First-principles data

Within rev-vdW-DF2, AlH(1,1,1,5,5,5-hexafluoro-2,4-pentanedionate) on the Ir(111) surface (hfac: hexafluoroacetylacetonate) (remark: a bond is so stretched that an adsorbate may be little more than its pieces; some starts fell apart, so it may be short-lived) is found to have a net adsorbate charge (Bader partitioning of the electron density) of 0.54 e, an adsorption-induced work function shift Δφ for a surface area of 1.61 nm² per adsorbate of -0.16 eV and an ω$_{max}$ of the adsorbate (harmonic) of 3042 cm-1.
Within r2SCAN+rVV10, HfCl$_{4}$ on the bare tantalum (110) surface (adsorbed as the whole molecule, 0.81 per square nanometre) (remark: partly dissociated, with a bond stretched by over 18%) is found to have a Bader net charge on the adsorbed molecule or its fragments of -1.59 e and a change in work function on adsorption (ΔΦ) of -0.72 eV.
Within rev-vdW-DF2, Rh(111) with adsorbed CH$_{3}$CH$_{2}$CH (remark: some starts fell apart, so it may be short-lived) is found to have a net adsorbate charge (Bader partitioning of the electron density) of -0.17 e, an adsorption-induced work function shift Δφ for a surface area of 1.01 nm² per adsorbate of -0.57 eV and an ω$_{max}$ of the adsorbate (harmonic) of 3019 cm-1.
Within rev-vdW-DF2, CO adsorbed on Al/Ni-terminated NiAl(110) precovered with 4.3 CO per nm² (surface cell area 0.94 nm²) is found to have a net adsorbate charge (Bader partitioning of the electron density) of -0.25 e, a ΔΦ$_{ads}$ of 0.08 eV and an ω$_{max}$ of the adsorbate (harmonic) of 1986 cm-1.
Within rev-vdW-DF2, MoH(EtCp)2 adsorbed on Mo(110) is found to have a net adsorbate charge (Bader partitioning of the electron density) of -1.28 e, an adsorption-induced work function shift Δφ for a surface area of 1.75 nm² per adsorbate of -1.08 eV and an ω$_{max}$ of the adsorbate (harmonic) of 3139 cm-1.
Within rev-vdW-DF2, the C(C)CHCHC(CC)CHCH ring adsorbed on Ru(0001) is found to have a net adsorbate charge (Bader partitioning of the electron density) of -1.46 e, an adsorption-induced work function shift Δφ for a surface area of 1.02 nm² per adsorbate of -0.71 eV and an ω$_{max}$ of the adsorbate (harmonic) of 3073 cm-1.
Within rev-vdW-DF2, CH$_{3}$NH* on mixed Ru/Si-terminated RuSi(110) (CsCl structure) is found to have a net adsorbate charge (Bader partitioning of the electron density) of -0.61 e, an adsorption-induced work function shift Δφ for a surface area of 0.97 nm² per adsorbate of -0.68 eV and an ω$_{max}$ of the adsorbate (harmonic) of 3361 cm-1.
Within rev-vdW-DF2, Co(0001) with adsorbed CH$_{3}$CH(CH)OH is found to have a net adsorbate charge (Bader partitioning of the electron density) of -0.46 e, an adsorption-induced work function shift Δφ for a surface area of 0.85 nm² per adsorbate of -0.99 eV and an ω$_{max}$ of the adsorbate (harmonic) of 3563 cm-1.
SiHMe3 adsorbed on bare Pt(111) (coverage 0.94 per nm², intact) was studied in r2SCAN+rVV10 (remark: at best metastable, as a reacted form is lower in r2SCAN+rVV10), where its Bader net charge on the adsorbed molecule or its fragments equals 0.05 e and its change in work function on adsorption (ΔΦ) equals -0.30 eV.
Within rev-vdW-DF2, the Si-terminated (10$\bar{1}$1) slab of hexagonal MoSi$_{2}$ with adsorbed cyclic CCHCHCHCHCH is found to have a net adsorbate charge (Bader partitioning of the electron density) of -0.66 e, an adsorption-induced work function shift Δφ for a surface area of 1.07 nm² per adsorbate of -0.62 eV and an ω$_{max}$ of the adsorbate (harmonic) of 3100 cm-1.
SiMe(NMe2)3 adsorbed on hydroxylated α-Al2O3(0001), with 15.3 bridging OH per nm² (adsorbed as the whole molecule, 0.73 per square nanometre) was studied in r2SCAN+rVV10, where its Bader net charge on the adsorbed molecule or its fragments equals 0.03 e and its adsorption-induced vacuum level shift equals -0.20 eV.
atomic H adsorbed on bare cubic TaN(100), distorted (surface concentration 0.65E14 cm-2) was studied in r2SCAN+rVV10 (remark: distant slab atoms move, so it may depend on the cell's size; the thin slab distorts; the surface is metastable, as it has a lower form), where its Bader net charge on the adsorbed molecule or its fragments equals -0.48 e, its change in work function on adsorption (ΔΦ) equals 0.19 eV and its unsigned net spin moment of the adsorbate by Hirshfeld population analysis equals 0.00 μB.
BuPO3H2 adsorbed on TiN(111), with a full layer of O in the places of the next N (coverage 0.68 per nm², intact) was studied in r2SCAN+rVV10 (remark: an idealized termination; at best metastable, as a reacted form is lower in r2SCAN+rVV10; a bond of the surface opens), where its Bader net charge on the adsorbed molecule or its fragments equals 0.13 e and its change in work function on adsorption (ΔΦ) equals -1.39 eV.
Within rev-vdW-DF2, CH3CH(CH3)NC(CH3)NC(CH2)CH2 adsorbed on Cu(111) is found to have a net adsorbate charge (Bader partitioning of the electron density) of -0.71 e, an adsorption-induced work function shift Δφ for a surface area of 1.41 nm² per adsorbate of -1.15 eV and an ω$_{max}$ of the adsorbate (harmonic) of 3111 cm-1.
Hf(NH3)I3 adsorbed on Hf/N-terminated HfN(100) was studied in rev-vdW-DF2 (remark: the program warned about an electronic state), where its net adsorbate charge (Bader partitioning of the electron density) equals -0.49 e, its adsorption-induced work function shift Δφ for a surface area of 1.03 nm² per adsorbate equals 0.08 eV and its ω$_{max}$ of the adsorbate (harmonic) equals 3434 cm-1.
Within rev-vdW-DF2, cyclo[CH(SiH$_{2}$)CHCHCHCH]* on Si-terminated TiSi(210) (b < c < a setting) is found to have a net adsorbate charge (Bader partitioning of the electron density) of -0.55 e, an adsorption-induced work function shift Δφ for a surface area of 0.97 nm² per adsorbate of -0.70 eV and an ω$_{max}$ of the adsorbate (harmonic) of 3129 cm-1.
Within rev-vdW-DF2, SiCl2F adsorbed on Si-terminated Mo5Si3(110) is found to have a net adsorbate charge (Bader partitioning of the electron density) of -0.40 e, an adsorption-induced work function shift Δφ for a surface area of 1.01 nm² per adsorbate of 0.44 eV and an ω$_{max}$ of the adsorbate (harmonic) of 811 cm-1.
Within rev-vdW-DF2, W(N(CH3)2)2 adsorbed on Si-terminated tetragonal WSi2(112) is found to have a net adsorbate charge (Bader partitioning of the electron density) of -1.09 e, an adsorption-induced work function shift Δφ for a surface area of 1.24 nm² per adsorbate of -1.05 eV and an ω$_{max}$ of the adsorbate (harmonic) of 3021 cm-1.
AlCl₃ adsorbed on AlN(0001) with OH on 3/4 of the top Al atoms and H₂O on the remaining 1/4 (coverage 1.00 per nm², intact) was studied in r2SCAN+rVV10 (remark: the slab has an unscreened polarization field; the surface is metastable, as it has a lower form; a bond of the surface opens), where its Bader net charge on the adsorbed molecule or its fragments equals 0.17 e and its adsorption-induced vacuum level shift equals 1.86 eV.
Within rev-vdW-DF2, cyclo-CH(SiCl)CHCHCHCH adsorbed on the Co/Si-terminated CoSi$_{2}$(110) surface is found to have a net adsorbate charge (Bader partitioning of the electron density) of -1.06 e, an adsorption-induced work function shift Δφ for a surface area of 1.21 nm² per adsorbate of -0.42 eV and an ω$_{max}$ of the adsorbate (harmonic) of 3088 cm-1.
GaEt3 adsorbed on β-Si3N4(0001) with 6.0 F and 6.0 NH per nm² (adsorbed as the whole molecule, 0.67 per square nanometre) was studied in r2SCAN+rVV10, where its Bader net charge on the adsorbed molecule or its fragments equals 0.03 e and its adsorption-induced vacuum level shift equals 0.04 eV.
Within rev-vdW-DF2, CH$_{3}$N on the Si-terminated C49-TiSi$_{2}$(021) surface (a < c < b) is found to have a net adsorbate charge (Bader partitioning of the electron density) of -1.27 e, an adsorption-induced work function shift Δφ for a surface area of 1.36 nm² per adsorbate of -0.23 eV and an ω$_{max}$ of the adsorbate (harmonic) of 2981 cm-1.
Within rev-vdW-DF2, AlI$_{2}$* on Al/Ir-terminated IrAl(110) (remark: some starts fell apart, so it may be short-lived) is found to have a net adsorbate charge (Bader partitioning of the electron density) of 0.69 e, an adsorption-induced work function shift Δφ for a surface area of 1.02 nm² per adsorbate of -0.14 eV and an ω$_{max}$ of the adsorbate (harmonic) of 448 cm-1.
Within r2SCAN+rVV10, aniline adsorbed on hydroxylated monoclinic HfO2(-111), with 2.3 terminal OH and 2.3 bridging OH per nm² (adsorbed as the whole molecule, 0.76 per square nanometre) is found to have a Bader net charge on the adsorbed molecule or its fragments of 0.06 e and an adsorption-induced vacuum level shift of -0.56 eV.